Relaxed structures from a DFT study of a free-standing (111) film of 6 cation layers cut from monoclinic (P21/c) HfO2; bare, doped with 2 N for O and 1 O vacancy per 49 Å² cell

They can include metastable forms, forms that only their symmetry keeps from distorting, and reference structures, such as a clean host or a free molecule. Many lattices were held, and may come from another functional. Learned potentials proposed many of the starting structures, and made any amorphous part.

A film (24 Hf, 2 N and 45 O atoms), relaxed in r2SCAN+rVV10:
71
Lattice="7.2621 0 0 -3.1046 6.6914 0 0 0 30.1" pbc="T T F"
O -1.1 6.06 7.013
O 1.791 5.37 7.279
O -0.288 1.206 7.35
O 3.5 2.051 7.537
Hf 5.217 0.647 8.028
Hf 1.659 1.062 7.961
Hf -0.083 4.839 8.206
Hf 3.211 4.078 8.288
O 1.305 3.199 8.617
O 5.26 4.1 8.668
O 0.199 6.619 9.135
O 3.112 5.916 9.286
O 5.512 1.623 9.788
O 1.136 0.952 9.99
O 3.293 3.366 10.213
O -0.1 4.385 10.4
Hf 5.3 3.404 10.722
Hf 1.389 2.918 10.839
Hf 6.538 0.23 11.01
Hf -0.432 6.455 11.125
O -2.324 5.474 11.45
O 1.543 6.529 11.65
O -0.42 2.209 11.844
O 2.381 1.505 12.11
O 1.877 3.955 12.541
O 4.696 3.231 12.786
O -0.368 5.568 13.057
O 3.507 6.653 13.228
Hf 1.607 5.679 13.592
Hf -2.271 5.186 13.664
Hf 2.844 2.534 13.811
Hf 6.23 2.039 13.889
O 4.335 1.073 14.254
O 0.936 2.166 14.441
O 3.143 4.484 14.669
O -1.332 3.757 14.942
O -1.798 6.246 15.356
O 0.994 5.521 15.623
O 6.295 1.154 15.846
O 2.902 2.241 16.023
Hf 0.999 1.284 16.388
Hf 4.393 0.786 16.472
Hf -0.857 4.815 16.633
Hf 2.552 4.316 16.716
O 0.637 3.363 17.079
O 4.512 4.456 17.263
O 2.537 0.095 17.494
O 2.219 6.03 17.754
O 4.828 1.818 18.178
O 0.406 1.112 18.425
O 2.627 3.435 18.652
O -0.789 4.564 18.867
Hf 4.585 3.554 19.249
Hf 0.724 3.107 19.289
Hf 5.803 0.412 19.423
Hf -1.171 6.637 19.494
O 4.249 5.646 19.855
O 0.746 6.685 20.089
O -1.095 2.375 20.207
O 1.665 1.664 20.57
O 1.163 4.168 20.954
N 4.091 3.419 21.36
N 5.881 0.182 21.592
Hf 4.119 5.351 21.939
O -1.174 5.781 21.892
Hf 0.919 5.952 22.043
Hf 5.617 2.093 22.169
Hf 2.118 2.748 22.253
O 3.694 1.264 22.851
O 0.165 2.458 22.946
O 2.375 4.706 23.087

A film (24 Hf, 2 N and 45 O atoms), relaxed in r2SCAN+rVV10:
71
Lattice="7.2621 0 0 -3.1046 6.6914 0 0 0 30.2" pbc="T T F"
O -1.17 6.05 7.005
O -0.358 1.197 7.338
O 1.72 5.359 7.267
O 3.429 2.04 7.525
Hf 5.147 0.637 8.014
Hf 1.589 1.053 7.952
Hf -0.153 4.829 8.198
Hf 3.141 4.066 8.275
O 1.236 3.19 8.609
O 5.192 4.087 8.657
O 0.131 6.609 9.126
O 3.048 5.908 9.269
O 5.439 1.61 9.776
O 1.069 0.943 9.981
O 3.224 3.362 10.203
O -0.17 4.375 10.394
Hf 5.231 3.391 10.71
Hf 1.324 2.91 10.834
Hf 6.468 0.218 10.994
Hf -0.501 6.448 11.116
O -2.392 5.464 11.436
O 1.475 6.514 11.639
O -0.488 2.193 11.83
O 2.324 1.501 12.095
O 1.807 3.946 12.54
O 4.626 3.218 12.772
O -0.441 5.576 13.057
O 3.434 6.635 13.217
Hf -2.346 5.167 13.643
Hf 1.537 5.671 13.584
Hf 2.773 2.517 13.814
Hf 6.163 2.015 13.873
O 4.263 1.063 14.251
O 0.874 2.133 14.419
O 3.075 4.467 14.672
O -1.378 3.743 14.905
O -1.92 6.191 15.363
O 0.953 5.521 15.626
O 6.217 1.184 15.845
O 2.845 2.237 16.052
Hf 0.934 1.251 16.392
Hf 4.345 0.784 16.5
Hf -0.905 4.777 16.586
Hf 2.483 4.325 16.714
O 0.627 3.363 17.04
O 4.46 4.351 17.271
O 2.508 0.024 17.418
O 2.203 6.041 17.774
O 4.643 1.746 18.287
N 0.328 1.097 18.425
O 2.533 3.563 18.782
O -0.836 4.497 18.789
Hf 0.641 3.003 19.206
Hf 4.518 3.581 19.215
Hf -1.272 6.62 19.361
Hf 5.807 0.371 19.488
N 4.29 5.611 20.089
O 6.067 2.363 20.223
O 0.674 6.457 20.215
O 1.753 1.626 20.566
O 0.636 3.883 21.206
O 4.137 3.341 21.598
O 5.795 0.224 21.778
Hf -0.964 3.006 22.109
Hf 4.049 5.368 22.085
Hf 0.85 5.947 22.13
Hf 2.188 2.508 22.31
O -1.24 5.005 22.629
O 3.191 0.909 22.937
O 2.332 4.62 22.963
O 0.405 2.147 23.195

A film (24 Hf, 2 N and 45 O atoms), relaxed in r2SCAN+rVV10:
71
Lattice="7.2621 0 0 -3.1046 6.6914 0 0 0 30.3" pbc="T T F"
O -1.136 6.057 6.982
O 1.752 5.365 7.249
O -0.327 1.199 7.318
O 3.46 2.047 7.507
Hf 1.62 1.058 7.932
Hf 5.178 0.643 7.997
Hf -0.123 4.836 8.177
Hf 3.17 4.074 8.258
O 1.264 3.195 8.588
O 5.221 4.097 8.638
O 0.16 6.616 9.105
O 3.072 5.913 9.257
O 5.472 1.619 9.757
O 1.097 0.949 9.961
O 3.253 3.364 10.183
O -0.141 4.383 10.372
Hf 5.26 3.399 10.691
Hf 1.349 2.917 10.812
Hf 6.497 0.228 10.981
Hf -0.472 6.454 11.095
O -2.364 5.471 11.419
O 1.502 6.53 11.624
O -0.46 2.204 11.814
O 2.349 1.508 12.076
O 1.836 3.957 12.515
O 4.655 3.227 12.755
O -0.41 5.575 13.031
O 3.465 6.645 13.201
Hf -2.313 5.174 13.625
Hf 1.565 5.68 13.566
Hf 2.799 2.53 13.786
Hf 6.192 2.033 13.866
O 4.286 1.075 14.237
O 0.901 2.149 14.402
O 3.103 4.477 14.646
O -1.36 3.758 14.902
O -1.847 6.219 15.334
O 0.967 5.525 15.605
O 6.25 1.161 15.816
O 2.857 2.247 16.03
Hf 0.97 1.245 16.364
Hf 4.353 0.796 16.467
Hf -0.905 4.814 16.603
Hf 2.494 4.326 16.683
O 0.59 3.36 17.006
O 4.464 4.415 17.237
O 2.545 0.037 17.484
O 2.219 6.063 17.72
O 4.778 1.822 18.203
N 0.389 1.087 18.405
O 2.502 3.541 18.688
O -0.809 4.52 18.868
Hf 0.605 2.951 19.111
Hf 4.497 3.585 19.212
Hf 5.881 0.379 19.364
Hf -1.268 6.593 19.526
N 4.188 5.621 19.98
O 0.864 6.557 20.197
O 6.152 2.386 20.363
O 1.695 1.804 20.531
O 3.926 3.265 21.203
O -1.17 6.021 21.778
Hf 4.125 5.235 22.021
O 5.926 0.212 22.118
Hf 0.823 6.161 22.116
Hf 2.139 2.48 22.305
Hf 5.625 2.329 22.38
O 1.985 4.507 22.424
O 3.709 1.307 22.993
O 0.29 2.327 22.96
O 5.055 3.99 23.318

A film (24 Hf, 2 N and 45 O atoms), relaxed in r2SCAN+rVV10:
71
Lattice="7.2621 0 0 -3.1046 6.6914 0 0 0 30.4" pbc="T T F"
O -1.137 6.04 7.003
O -0.325 1.188 7.341
O 1.754 5.351 7.271
O 3.462 2.031 7.53
Hf 5.181 0.628 8.021
Hf 1.622 1.042 7.952
Hf -0.121 4.82 8.196
Hf 3.173 4.06 8.28
O 1.267 3.179 8.609
O 5.223 4.078 8.659
O 0.161 6.599 9.127
O 3.078 5.899 9.277
O 5.47 1.602 9.783
O 1.098 0.932 9.982
O 3.254 3.355 10.206
O -0.139 4.365 10.392
Hf 5.262 3.385 10.713
Hf 1.35 2.897 10.828
Hf 6.501 0.21 11.007
Hf -0.471 6.435 11.116
O -2.36 5.454 11.443
O 1.506 6.502 11.642
O -0.457 2.188 11.836
O 2.361 1.493 12.089
O 1.827 3.933 12.537
O 4.66 3.213 12.78
O -0.409 5.563 13.057
O 3.469 6.627 13.225
Hf 1.569 5.659 13.584
Hf -2.304 5.155 13.663
Hf 2.807 2.518 13.796
Hf 6.197 2.027 13.89
O 4.293 1.055 14.252
O 0.913 2.108 14.416
O 3.095 4.464 14.659
O -1.362 3.736 14.944
O -1.848 6.195 15.371
O 0.948 5.501 15.627
O 6.259 1.153 15.833
O 2.859 2.234 16.031
Hf 4.351 0.778 16.449
Hf 0.978 1.225 16.357
Hf 2.481 4.311 16.699
Hf -0.905 4.8 16.688
O 0.592 3.295 17.019
O 4.434 4.411 17.242
O 2.539 0.077 17.51
O 2.257 6.08 17.677
O 4.796 1.818 18.19
O 0.391 1.06 18.392
O 2.48 3.608 18.723
N -0.837 4.496 18.928
Hf 0.593 2.972 19.119
Hf 4.537 3.546 19.199
Hf 5.773 0.353 19.383
Hf -1.096 6.486 19.599
O 4.146 5.686 20.046
N 0.906 6.54 20.262
O 6.167 2.218 20.369
O 1.68 1.798 20.502
O 4.015 3.309 21.194
O -1.194 5.962 21.805
Hf 4.141 5.194 22.143
Hf 0.842 6.128 22.179
Hf 2.133 2.463 22.278
O 5.971 0.167 22.414
Hf 5.621 2.27 22.403
O 2.044 4.468 22.42
O 0.288 2.376 22.939
O 3.684 1.315 22.987
O 5.011 3.935 23.397

A film (24 Hf, 2 N and 45 O atoms), relaxed in r2SCAN+rVV10:
71
Lattice="7.2621 0 0 -3.1046 6.6914 0 0 0 30.3" pbc="T T F"
O -1.151 6.068 6.998
O -0.339 1.216 7.334
O 1.74 5.377 7.262
O 3.448 2.058 7.523
Hf 1.608 1.07 7.947
Hf 5.166 0.654 8.011
Hf -0.135 4.846 8.19
Hf 3.159 4.086 8.272
O 1.254 3.207 8.603
O 5.21 4.103 8.651
O 0.15 6.625 9.119
O 3.066 5.926 9.267
O 5.457 1.627 9.774
O 1.087 0.96 9.976
O 3.241 3.383 10.199
O -0.152 4.392 10.386
Hf 5.25 3.408 10.703
Hf 1.34 2.927 10.828
Hf 6.487 0.236 10.996
Hf -0.481 6.464 11.109
O -2.372 5.48 11.432
O 1.495 6.53 11.637
O -0.469 2.212 11.829
O 2.349 1.52 12.084
O 1.814 3.96 12.538
O 4.645 3.235 12.767
O -0.421 5.597 13.048
O 3.455 6.651 13.216
Hf -2.321 5.179 13.635
Hf 1.555 5.689 13.586
Hf 2.798 2.536 13.798
Hf 6.183 2.042 13.881
O 4.287 1.083 14.254
O 0.902 2.128 14.414
O 3.093 4.482 14.655
O -1.352 3.772 14.906
O -1.866 6.22 15.349
O 0.95 5.531 15.626
O 6.248 1.189 15.836
O 2.845 2.243 16.037
Hf 0.97 1.247 16.353
Hf 4.356 0.802 16.5
Hf -0.92 4.823 16.627
Hf 2.488 4.334 16.696
O 0.574 3.343 17.022
O 4.455 4.397 17.228
O 2.5 0.054 17.516
O 2.271 6.084 17.697
O 4.786 1.816 18.226
O 0.383 1.125 18.385
O 2.483 3.559 18.689
O -0.828 4.489 18.863
Hf 0.591 2.983 19.119
Hf 4.485 3.594 19.233
Hf 5.773 0.324 19.455
Hf -1.177 6.571 19.647
N 4.21 5.639 19.989
N 0.878 6.392 20.223
O 6.174 2.33 20.352
O 1.677 1.816 20.481
O 3.946 3.242 21.195
O -1.205 6.11 21.849
Hf 4.134 5.222 22.05
O 5.946 0.176 22.218
Hf 0.844 6.107 22.171
Hf 2.15 2.435 22.302
Hf 5.626 2.293 22.389
O 2.046 4.448 22.495
O 0.301 2.303 22.937
O 3.73 1.311 23.004
O 5.118 3.979 23.302

A film (24 Hf, 2 N and 45 O atoms), relaxed in r2SCAN+rVV10:
71
Lattice="7.2621 0 0 -3.1046 6.6914 0 0 0 30.3" pbc="T T F"
O -1.134 6.053 6.982
O 1.757 5.362 7.249
O -0.322 1.199 7.319
O 3.465 2.043 7.508
Hf 1.625 1.055 7.932
Hf 5.184 0.64 8
Hf -0.118 4.832 8.175
Hf 3.176 4.071 8.258
O 1.27 3.191 8.587
O 5.227 4.089 8.637
O 0.165 6.611 9.105
O 3.08 5.91 9.256
O 5.475 1.613 9.761
O 1.101 0.944 9.961
O 3.258 3.366 10.185
O -0.135 4.377 10.37
Hf 5.266 3.396 10.689
Hf 1.354 2.911 10.809
Hf 6.505 0.221 10.985
Hf -0.465 6.447 11.095
O -2.355 5.465 11.421
O 1.51 6.518 11.624
O -0.454 2.2 11.815
O 2.365 1.506 12.068
O 1.831 3.948 12.517
O 4.663 3.223 12.756
O -0.403 5.572 13.033
O 3.474 6.638 13.202
Hf -2.299 5.164 13.636
Hf 1.573 5.676 13.569
Hf 2.814 2.532 13.773
Hf 6.195 2.034 13.866
O 4.296 1.069 14.232
O 0.916 2.112 14.387
O 3.102 4.479 14.638
O -1.352 3.744 14.92
O -1.833 6.206 15.336
O 0.96 5.52 15.616
O 6.261 1.149 15.815
O 2.864 2.254 16.003
Hf 0.984 1.236 16.314
Hf 4.353 0.806 16.454
Hf 2.498 4.325 16.68
Hf -0.887 4.815 16.659
O 0.601 3.298 16.982
O 4.452 4.433 17.215
O 2.511 0.106 17.485
O 2.217 6.083 17.695
O 4.791 1.837 18.183
O 0.362 1.073 18.361
O 2.492 3.602 18.687
N -0.773 4.529 18.905
Hf 0.61 2.993 19.076
Hf 4.551 3.609 19.204
Hf 5.84 0.365 19.358
Hf -1.214 6.499 19.558
N 4.169 5.675 20.003
O 0.925 6.573 20.257
O 6.181 2.252 20.351
O 1.708 1.799 20.459
O 3.994 3.269 21.192
O -1.14 6.032 21.782
Hf 4.151 5.232 22.052
Hf 2.161 2.456 22.237
Hf 0.858 6.142 22.173
O 5.949 0.18 22.329
Hf 5.652 2.305 22.379
O 2.024 4.48 22.385
O 0.324 2.344 22.916
O 3.712 1.312 22.984
O 5.105 3.982 23.318

A film (24 Hf, 2 N and 45 O atoms), relaxed in r2SCAN+rVV10:
71
Lattice="7.2621 0 0 -3.1046 6.6914 0 0 0 30.3" pbc="T T F"
O -1.16 6.09 7.015
O -0.34 1.249 7.34
O 1.734 5.398 7.258
O 3.444 2.075 7.521
Hf 5.163 0.679 8.005
Hf 1.604 1.094 7.964
Hf -0.131 4.869 8.198
Hf 3.151 4.102 8.258
O 1.261 3.231 8.603
O 5.216 4.101 8.642
O 0.152 6.643 9.13
O 3.096 5.946 9.237
O 5.426 1.623 9.776
O 1.106 0.995 10.001
O 3.238 3.434 10.205
O -0.137 4.411 10.396
Hf 5.252 3.433 10.674
Hf 1.366 2.961 10.866
Hf 6.499 0.228 10.974
Hf -0.465 6.482 11.131
O -2.336 5.49 11.416
O 1.517 6.499 11.643
O -0.485 2.226 11.77
O 2.377 1.54 12.12
O 1.747 3.922 12.628
O 4.624 3.268 12.746
O -0.422 5.697 13.117
O 3.507 6.658 13.174
Hf 1.582 5.753 13.641
Hf 6.19 2.103 13.746
Hf -2.313 5.197 13.661
Hf 2.81 2.508 13.867
N 4.525 1.123 14.479
O 0.83 2.004 14.539
O 3.101 4.472 14.668
O -1.301 3.762 14.891
O -2.083 6.2 15.445
O 0.923 5.438 15.65
O 2.802 2.279 16.078
Hf 1.088 1.234 16.513
Hf 4.198 0.712 16.558
Hf 2.471 4.332 16.704
Hf -0.934 4.793 16.652
O 0.559 3.307 17.103
O 4.456 4.3 17.223
N 2.506 0.052 17.502
O 2.514 6.213 17.528
O 4.853 1.807 18.157
O 0.363 1.131 18.487
O 2.511 3.636 18.692
O -0.868 4.488 18.882
Hf 4.522 3.535 19.173
Hf 0.659 3.082 19.317
Hf 5.85 0.386 19.443
Hf -1.175 6.584 19.567
O 4.222 5.616 19.887
O 0.866 6.532 20.032
O 6.063 2.311 20.311
O 1.776 1.699 20.484
O 0.933 4.033 21.079
O 3.921 3.382 21.17
O -1.131 5.912 21.645
O 5.926 0.087 21.676
Hf 0.925 5.899 22.003
Hf 4.223 5.154 22.098
Hf 5.581 2.224 22.348
Hf 2.014 2.638 22.277
O 3.745 1.24 22.754
O 0.266 2.039 22.956
O 2.341 4.612 23.018
O 5.242 3.923 23.285

A film (24 Hf, 2 N and 45 O atoms), relaxed in r2SCAN+rVV10:
71
Lattice="7.2621 0 0 -3.1046 6.6914 0 0 0 30.3" pbc="T T F"
O -1.166 6.033 6.991
O 1.734 5.39 7.316
O -0.355 1.256 7.366
O 3.441 2.044 7.57
Hf 1.613 1.038 7.916
Hf 5.167 0.666 8.076
Hf -0.147 4.833 8.208
Hf 3.172 4.122 8.326
O 1.261 3.182 8.583
O 5.208 4.059 8.664
O 0.114 6.599 9.151
O 3.151 5.975 9.251
O 1.076 0.955 9.944
O 5.344 1.588 9.899
O 3.181 3.527 10.293
O -0.137 4.357 10.375
Hf 1.294 2.82 10.678
Hf 5.255 3.428 10.773
Hf 6.505 0.226 11.056
Hf -0.417 6.449 11.2
O -2.31 5.511 11.439
O 1.59 6.17 11.615
O -0.387 2.241 11.814
O 2.407 1.643 12.039
O 4.715 3.221 12.756
O -0.349 5.506 13.048
O 6.633 0.047 13.19
Hf -2.372 5.183 13.732
Hf 1.564 5.866 13.742
Hf 2.937 2.447 13.941
Hf 6.254 2.074 13.958
N 4.394 1.08 14.345
O 0.986 2.16 14.413
N 2.99 4.454 14.464
O -1.343 3.8 14.956
O -1.833 6.265 15.373
O 0.938 5.544 15.721
O 6.339 1.233 15.917
O 2.891 2.265 16.119
Hf 4.411 0.807 16.533
Hf 1.015 1.3 16.456
Hf 2.503 4.344 16.676
Hf -0.876 4.842 16.677
O 0.612 3.37 17.084
O 4.477 4.443 17.238
O 2.524 0.101 17.544
O 2.296 6.08 17.764
O 4.849 1.839 18.236
O 0.398 1.136 18.49
O 2.569 3.52 18.661
O -0.824 4.551 18.868
Hf 4.538 3.584 19.193
Hf 0.692 3.114 19.315
Hf 5.846 0.422 19.485
Hf -1.17 6.63 19.611
O 4.233 5.65 19.925
O 0.841 6.647 20.104
O 6.097 2.389 20.34
O 1.733 1.724 20.534
O 1.007 4.111 21.046
O 3.924 3.417 21.187
O 5.929 0.139 21.707
O -1.13 5.938 21.66
Hf 0.921 5.952 22.038
Hf 4.215 5.192 22.12
Hf 2.02 2.692 22.298
Hf 5.581 2.276 22.362
O 3.738 1.29 22.784
O 0.264 2.127 22.978
O 2.34 4.662 23.048
O 5.233 3.971 23.309

A film (24 Hf, 2 N and 45 O atoms), relaxed in r2SCAN+rVV10:
71
Lattice="7.2621 0 0 -3.1046 6.6914 0 0 0 30.3" pbc="T T F"
O -1.201 6.067 7.007
O 1.701 5.381 7.249
O -0.372 1.249 7.32
O 3.409 2.056 7.518
Hf 1.572 1.076 7.948
Hf 5.14 0.653 7.984
Hf -0.165 4.848 8.189
Hf 3.126 4.093 8.262
O 1.233 3.216 8.605
O 5.193 4.059 8.623
O 0.121 6.623 9.115
O 3.094 5.952 9.208
O 5.392 1.594 9.772
O 1.064 0.975 9.984
O 3.207 3.461 10.208
O -0.183 4.383 10.392
Hf 5.238 3.382 10.653
Hf 1.327 2.928 10.849
Hf 6.459 0.231 10.977
Hf -0.492 6.485 11.116
O -2.375 5.462 11.384
O 1.488 6.425 11.595
O -0.494 2.181 11.827
O 2.437 1.572 12.023
O 1.658 3.899 12.644
O 4.629 3.235 12.711
O -0.504 5.779 13.136
O 3.459 6.617 13.169
Hf 4.887 5.081 13.484
Hf 1.551 5.699 13.601
Hf 2.801 2.52 13.834
Hf 6.243 2.019 13.944
O 4.344 1.104 14.217
O 0.98 1.805 14.391
O 3.162 4.509 14.606
O -1.297 3.882 14.836
O 1.006 5.506 15.577
O 6.309 1.084 15.809
O 2.916 2.322 15.97
Hf 4.284 0.774 16.524
Hf 0.953 1.453 16.526
Hf 2.537 4.357 16.743
Hf -0.769 4.734 16.734
N 0.678 3.355 17.128
O 4.542 4.429 17.176
N 2.387 0.05 17.272
O 2.233 6.087 17.748
O 4.813 1.825 18.177
O 0.338 1.126 18.519
O 2.626 3.558 18.694
O -0.82 4.554 18.906
Hf 4.572 3.573 19.199
Hf 0.712 3.103 19.314
Hf 5.82 0.412 19.479
Hf -1.199 6.622 19.518
O 4.213 5.637 19.889
O 0.806 6.65 20.065
O 6.076 2.377 20.316
O 1.756 1.715 20.501
O 1.002 4.112 21.04
O 3.934 3.411 21.178
O -1.153 5.935 21.617
O 5.905 0.132 21.671
Hf 0.89 5.951 22.003
Hf 4.205 5.194 22.1
Hf 5.564 2.277 22.35
Hf 2.013 2.686 22.277
O 3.726 1.289 22.769
O 0.253 2.112 22.944
O 2.332 4.659 23.027
O 5.23 3.975 23.293

A film (24 Hf, 2 N and 45 O atoms), relaxed in r2SCAN+rVV10:
71
Lattice="7.2621 0 0 -3.1046 6.6914 0 0 0 30.3" pbc="T T F"
O -1.169 6.081 7.01
O -0.351 1.241 7.338
O 1.724 5.392 7.259
O 3.434 2.07 7.519
Hf 5.15 0.676 8.006
Hf 1.594 1.085 7.956
Hf -0.142 4.862 8.2
Hf 3.14 4.099 8.256
O 1.251 3.222 8.6
O 5.202 4.1 8.642
O 0.139 6.639 9.128
O 3.082 5.941 9.237
O 5.418 1.623 9.776
O 1.09 0.987 9.993
O 3.224 3.438 10.207
O -0.147 4.401 10.392
Hf 5.237 3.434 10.68
Hf 1.358 2.941 10.851
Hf 6.49 0.221 10.971
Hf -0.477 6.479 11.136
O -2.352 5.486 11.424
O 1.51 6.496 11.641
O -0.488 2.226 11.764
O 2.365 1.529 12.117
O 1.695 3.904 12.632
O 4.61 3.238 12.745
O -0.421 5.685 13.106
O 3.48 6.669 13.18
Hf 1.579 5.695 13.617
Hf 6.207 2.101 13.717
Hf -2.314 5.201 13.688
Hf 2.776 2.539 13.889
O 4.561 1.08 14.419
O 0.783 2.007 14.488
O 3.1 4.508 14.621
O -1.341 3.724 14.892
O -2.03 6.211 15.419
O 0.933 5.465 15.609
N 2.848 2.26 15.997
Hf 1.141 1.278 16.498
Hf 4.169 0.727 16.594
Hf 2.497 4.297 16.698
Hf -0.918 4.792 16.669
O 0.561 3.319 17.094
O 4.479 4.322 17.233
N 2.533 0.024 17.523
O 2.53 6.209 17.53
O 4.862 1.804 18.171
O 0.407 1.14 18.498
O 2.527 3.642 18.695
O -0.85 4.479 18.891
Hf 4.54 3.537 19.187
Hf 0.681 3.081 19.333
Hf 5.879 0.376 19.43
Hf -1.151 6.585 19.587
O 4.25 5.614 19.896
O 0.896 6.525 20.042
O 6.084 2.305 20.314
O 1.811 1.703 20.497
O 0.95 4.026 21.096
O 3.943 3.382 21.178
O 5.955 0.082 21.685
O -1.105 5.914 21.656
Hf 0.955 5.898 22.012
Hf 4.25 5.151 22.11
Hf 2.042 2.634 22.292
Hf 5.613 2.216 22.352
O 3.774 1.238 22.762
O 0.295 2.029 22.967
O 2.37 4.608 23.029
O 5.272 3.916 23.29
